Computed values

formula & space group & theory & theoretical direct gap E$_{g}$,dir [eV] \\
\hline
K2ThAu2Te4 & C2/m & r²SCAN & 0.929 \\